Calculated properties

r2SCAN meta-GGA predicts that W7ReSi4 (space group C2) has a r2SCAN E_ad(H2O) of -1.08 eV, a r2SCAN E_ad(NH3) of -1.59 eV and a r2SCAN adsorption energy difference (H2O minus NH3) of 0.51 eV.
r2SCAN meta-GGA gives Ni12Ga4B(101) surface (space group No. 123) (slab: large) a r2SCAN E_ad(H2O) of -0.53 eV, a r2SCAN E_ad(NH3) of -1.08 eV and a r2SCAN adsorption energy difference (H2O minus NH3) of 0.54 eV.
r2SCAN meta-GGA predicts that Cu6PtO8(001) surface (space group No. 12) has a r2SCAN E_ad(H2O) of -0.59 eV, a r2SCAN E_ad(NH3) of -0.88 eV and a r2SCAN adsorption energy difference (H2O minus NH3) of 0.28 eV.
r2SCAN meta-GGA predicts that Ni8Zn8B (space group I4/mmm) (slab: large) has a r2SCAN E_ad(H2O) of -0.69 eV.
r2SCAN meta-GGA gives WRuB4(0001) surface (space group No. 187) (slab: large) a r2SCAN E_ad(H2O) of -1.66 eV, a r2SCAN E_ad(NH3) of -2.52 eV and a r2SCAN adsorption energy difference (H2O minus NH3) of 0.87 eV.
r2SCAN meta-GGA predicts that Mo2Si(001) surface (space group No. 129) (slab: large) has a r2SCAN E_ad(H2O) of -0.32 eV.
r2SCAN meta-GGA gives β-WB(010) surface (space group No. 63) (slab: large) a r2SCAN E_ad(H2O) of -0.75 eV and a r2SCAN adsorption energy difference (H2O minus NH3) of 0.48 eV.
r2SCAN meta-GGA predicts that BaLa2Rh(0001) surface (space group No. 160) has a r2SCAN E_ad(H2O) of -0.65 eV, a r2SCAN E_ad(NH3) of -0.66 eV and a r2SCAN adsorption energy difference (H2O minus NH3) of 0.00 eV.